First-principles data

Ga-Zn-O in the amorphous phase (Ga:Zn at. ratio 5:1), O atom (bonded to 3 Ga at 1.82 to 1.99 Å), melt-quench model no. 8, without defects by HSE06 on r2SCAN geometries (remark: such values missed their lab check; a learned potential made the glass) → oxygen-17 quadrupolar coupling C_Q 6.15 MHz